Simulation summary

| Crystal | System | Method | Remark | Distance of the departing nitrogen atom from the attacked silicon atom [angstrom] | Distance between the attacked Si and the attacking H of the molecule [angstrom] | Internuclear distance r between the attacking and transferred H atoms of the molecule [angstrom] | Distance between the leaving N and the transferred H [angstrom] |
|---|---|---|---|---|---|---|---|
| amorphous Hf2Si2O5N2 | reaction Si-N + H2 → Si-H + H-N of one molecule with one Si-N bond, at one 1.71 Å bond picked for a low transition state, with the attacked Si bonded to 2 O and 2 N, and the leaving N to 1 Si and 3 Hf at angles of 84°, 123° and 134° to the bond, with the molecule beside it, before it reacts | r²SCAN+rVV10 | a learned potential made the glass | 1.71 | 3.26 | 0.76 | 2.76 |